When the reaction Si-N + H2S → Si-SH + H-N of one molecule with one Si-N bond in Si44N62H26 model of a-SiN:H with 20% hydrogen content (for one representative 1.75 Å Si–N bond, attacked Si coordinated by 4 N, leaving N by 3 Si, at 112° and 124° to the breaking bond) is calculated with r2SCAN+rVV10 (remark: the glass is a bond-switching model), the calculated zone-centre energy gap of the cell prior to the molecule's arrival is 3.98 eV and the calculated band gap Eg of the simulation cell (Γ point, pre-reactive complex) is 3.98 eV. When an O atom (bonded to 2 Ga and 1 Zn at 1.83 to 2.06 Å) in reduced-density amorphous InGaZnO4 (ρ = 5.53 g cm⁻³) (defect-free, melt-quenched sample 8) is calculated with r2SCAN (remark: such values missed their lab check; a learned potential made the glass), the C_Q (e²qQ/h) of ¹⁷O is 4.89 MHz and the quadrupolar asymmetry parameter ηQ is 0.56. When a surface O atom (bonded to 2 Ir, and to Ru of the adsorbate; 0.4 Å above the adsorbate-free surface's top heavy atom) beside the adsorbed product of the step RuCp2 → Ru(C5H5)* + C5H5* on p(2×2)-O/Ir(111) (0.25 ML, fcc hollow) (coverage 0.98 × 10¹⁴ cm⁻²) is calculated with r2SCAN on r2SCAN+rVV10 geometries (remark: the product may have lower forms), the Bader charge on O in the ground state is -0.83 e and the QTAIM charge of O in the presence of the core hole, including the hole's charge is -0.65 e. When the reaction OH* + FC6H4NH2 → C6H5FN* + H2O on a-HfO2 (6.7 OH/nm²) (1.19 nm² periodic slab, gas held at 10 Pa) is calculated with transition-state theory on optB88-vdW//r2SCAN+rVV10 (remark: r2SCAN+rVV10 missed its lab check on sticking probabilities; a lower path may exist; one patch of a glass that a learned potential made), the log10 of the net rate per site in s⁻¹ at 150 °C, for this reaction in the absence of competing ones is -4.4, the log10 of the net rate per site in s⁻¹ at 250 °C, for this reaction in the absence of competing ones is -1.7, the log10 of the net rate per site in s⁻¹ at 350 °C, for this reaction in the absence of competing ones is -0.9 and the log10 of the net rate per site in s⁻¹ at 450 °C, for this reaction in the absence of competing ones is -0.4. We ran ωB97X-D3(BJ) on gaseous Rh(allyl)⁻ (doublet, anion of: (allyl)rhodium) (remark: more diffuse functions might bind the anion more) and found that its shortest center-to-ligand Rh-C distance is 2.034 Å and its max. central atom-ligand distance d(Rh-C) is 2.046 Å. We ran r2SCAN on r2SCAN+rVV10 geometries on a surface Si atom (bonded to H and 2 Si, and to Al of the adsorbate; 0.2 Å above the adsorbate-free surface's top heavy atom) beside reacted AlHMe2 (inserted into a surface Si-Si bond) on Si(100)-(2×1), with one H on each dimer atom (coverage 0.85 per nm²) (remark: other products may be lower) and found that its Bader charge on Si in the ground state is 0.28 e and its QTAIM charge of Si in the presence of the core hole, including the hole's charge is -0.83 e. When B4Ir3Zr (P6_3/m, No. 176) (DFT-r2SCAN optimised crystal structure) is calculated with r2SCAN + SOC + Boltzmann transport with a constant relaxation time (remark: the same calculation in r2SCAN missed its lab check on Hall coefficients for a constant mean free path; so anisotropic that a polycrystal's value can lie far from the mean), the weak-field ordinary Hall coefficient at 295 K with the magnetic field along the a axis is -4.72 ×10⁻¹⁰ m³/C, the ordinary Hall resistivity per unit field ρH/B at 295 K for weak B along c (negative for electron-like conduction) is 5.15 ×10⁻¹⁰ m³/C and the directionally averaged low-field Hall coefficient R0 at T = 295 K is -1.43 ×10⁻¹⁰ m³/C. When Sr on Ti's site in rhombohedral BaTiO3 (R3m) is calculated with DD-RSH-CAM (remark: may be too deep), the emission bandwidth at 300 K for electron capture by a center of charge -1 is 0.72 eV. We ran HSE06 on r2SCAN geometries on an O atom (neighbours In at 2.14 Å (which has 6 O), In at 2.17 Å (4 O), Zn at 2.20 Å (5 O), In at 2.21 Å (6 O); 3.76 Å from the defect) at an O vacancy holding one H (charge 0; as H on metal; the missing O was bonded to 3 In and 1 Ga; nearest metals In at 2.0 Å, Ga at 2.1 Å, In at 2.2 Å, In at 2.3 Å and Zn at 3.2 Å) in amorphous InGaZnO_x (In/Ga/Zn molar ratio 3/1/2) (remark: not checked against measurements; a learned potential made the glass; it may ionize in a larger cell; this form is never the stable one in HSE06) and found that its ¹⁷O a_iso is -38.2 MHz, its smallest-magnitude ¹⁷O A-tensor principal component is -28.4 MHz, its intermediate-magnitude ¹⁷O A-tensor principal component is -28.6 MHz and its principal ¹⁷O hyperfine coupling constant of largest magnitude is -57.7 MHz. We ran r2SCAN+rVV10 on the reaction toluidine → C7H8N* + H* (by C-H scission; toluidine = p-toluidine) on bare Cu(111) (0.88 nm² cell) (remark: this method missed its lab check on barriers) and found that its barrier height measured from the adsorbed state is 1.32 eV and its apparent activation energy relative to the separated reactants is -0.01 eV. We ran HSE06 ΔSCF on r2SCAN geometries on an O atom (neighbours Ga at 1.85 Å (which has 4 O), Ga at 1.86 Å (4 O), In at 2.16 Å (5 O)) in a-In-Ga-O (cation ratio In:Ga = 1:5) (defect-free, melt-quenched sample 2) (remark: not checked against measurements; a learned potential made the glass) and found that its ΔBE(O 1s) relative to the O mean in the defect-free film is 0.07 eV. When monoclinic (P21/c) Hf0.5Zr0.5O2 with Ga on 3.12% and Sc on 3.12% of cation sites and compensating vacancies on 1.56% of O sites (fully relaxed, single Hf15Zr15GaScO63 SQS) is calculated with HSE06 on r2SCAN+rVV10 geometries (remark: not checked against measurements), the energy relative to the polar orthorhombic Pca2_1 phase is -63.5 meV per formula unit. We ran transition-state theory on r2SCAN+rVV10 on the reaction OH* + EtSH → SEt* + H2O (surface group's replacement) on amorphous SiO2 with 4.1 OH per nm² (1.45 nm² cell) (remark: not checked against measurements; one patch of a glass that a learned potential made) and found that its common logarithm of the rate constant in s⁻¹ for the adsorbed reactant to cross the barrier at 300 °C is -3.5 and its common logarithm of the rate constant in s⁻¹ for the adsorbed reactant to cross the barrier at 400 °C is -1.3. When a surface Mo atom (bonded to H and 10 Mo, and to Si of the adsorbate; level with the adsorbate-free surface's top heavy atom; one of 2 alike) beside reacted SiH2 (split into SiH (on Mo) and H (on Mo)) on uncovered (110) face of molybdenum (coverage 0.89 × 10¹⁴ cm⁻²) is calculated with PBEsol ΔSCF on r2SCAN+rVV10 geometries (remark: its lab check passed, but had no case like this; other products may be lower), the Mo 3d5/2 core-level binding energy relative to EF (calibrated against one experimental peak) is 227.70 eV and the Mo 3d5/2 binding energy shift relative to the substrate peak is -0.20 eV. When interstitial Ta in cubic BAs (F-43m) is calculated with r2SCAN, the Bader charge on Ta for defect charge state q = +2 is 1.23 e, the Bader charge on Ta for defect charge state q = +1 is 1.16 e, the Bader charge on Ta for defect charge state q = 0 is 1.06 e and the Bader charge on Ta for defect charge state q = -1 is 1.01 e. When O_i defect in amorphous In-Ga-Zn oxide, cation ratio In:Ga:Zn = 5:1:6 (at a site where it rests at charge 0 as a peroxide ion, with O bonded to Zn at 2.00 Å, In at 2.18 Å, and O bonded to Zn at 2.05 Å, In at 2.20 Å, In at 2.34 Å, Fermi level at the conduction band minimum, against ½O2) is calculated with HISS (remark: a learned potential made the glass; not checked against measurements, and a related check on crystals missed; a single hole may be bound too weakly; one site in one model; includes a lasting rearrangement of the glass), the energy required to form the defect in charge state -1 is 0.05 eV. We ran rev-vdW-DF2 on r2SCAN+rVV10 geometries on one Ta atom on free-standing monolayer 1H-MoS2 with two S vacancies, one in each face and as close as they can be (remark: not checked against measurements) and found that its through-sheet diffusion barrier from where the atom lands is 3.60 eV. We ran rev-vdW-DF2//r2SCAN+rVV10 on the reaction InCH3(g) + H* → InH(CH3)* (insertion in a surface bond) at a surface Ga atom on H-terminated GaN(0001) (0.75 ML H coverage, 1.05 nm² surface cell) (remark: not checked against measurements; other bonds change too) and found that its reaction energy relative to the separated reactants is -1.81 eV. When a Zn atom (neighbours O at 1.85, 1.87 and 1.91 Å; nearest metal In at 3.01 Å; 2.28 Å from the defect) at an O vacancy (charge +2; the missing O was bonded to 1 In, 1 Ga and 2 Zn; nearest metals Zn at 2.3 Å, Zn at 2.3 Å, Ga at 2.9 Å, Ga at 3.2 Å and In at 3.7 Å) in amorphous InGaZnO_x (In/Ga/Zn molar ratio 4/2/3) is calculated with r2SCAN (remark: not checked against measurements; a learned potential made the glass; includes a lasting rearrangement of the glass; without the cell's charged background, about 0.2 eV higher per unit of positive charge; with the core hole its sign may differ), the Zn 1s BE shift (initial state only) vs. mean Zn BE of the defect-free film is 0.81 eV and the initial-state Zn 1s core-level binding energy shift relative to the same atom in the defect-free structure is 0.73 eV. When a rearranged NH2- and NH-terminated amorphous Si3N4 surface at an adsorbed HF coverage of 6.9 nm⁻² (surface area of 1.16 nm² per cell) is calculated with r2SCAN+rVV10 (remark: a rebuilt layer, which a real surface needn't reach; one patch of a glass that a learned potential made), the mean Bader charge of lifted surface Si bonded to 2 F from the added atoms, before modification is 3.19 e, the mean Bader charge after the modification, lifted surface Si bonded to 2 F of the added atoms is 3.31 e, the mean bond length before surface treatment for the retained back bonds to nitrogen of a lifted surface silicon atom binding 2 added F is 1.717 Å and the mean intact Si–N back-bond length after modification for a raised surface Si atom bound to 2 added F is 1.729 Å. When the reactant-side complex (gas-phase ligand exchange, RhF6 + BH3 → RhHF5 + BH2F) (total spin 3/2) is calculated with ωB97M-V//ωB97X-D3(BJ) (remark: not checked against measurements), the H − H(separated reactants) at 298 K is -234.9 kJ/mol. When N(i) in β-gallium sesquioxide (lowest-energy structure taken separately for each charge) is calculated with DD-r2SCAN (remark: not checked against measurements), the ε(1+/0) − Ev is 2.86 eV, the pressure coefficient of ε(+1/0) − EV is -6 meV/GPa and the pressure coefficient of EC − ε(+1/0) is 51 meV/GPa. When an O atom (bonded to 3 Zn; 2.74 Å from the defect) at an O vacancy holding one H (charge -1; as H on metal; the missing O was bonded to 1 Ga and 3 Zn; nearest metals Ga at 1.7 Å, Zn at 2.0 Å, Zn at 2.7 Å, Zn at 3.1 Å and Zn at 3.2 Å) in amorphous InGaZnO_x (In/Ga/Zn molar ratio 1/3/6) is calculated with r2SCAN (remark: such values missed their lab check; a learned potential made the glass; it may ionize in a larger cell; metals trap two of the electrons, and in HSE06 such forms are almost never as stable as charge +1), the C_Q (e²qQ/h) of ¹⁷O is 3.56 MHz and the quadrupolar asymmetry parameter ηQ is 0.64. We ran ωB97M-V//ωB97X-D3(BJ) on the gas-phase dissociative electron attachment e⁻ + SiMe(NH2)3 → Si(NH2)3 + CH3⁻ (remark: not checked against measurements) and found that its thermodynamic threshold energy at 0 K is 4.04 eV.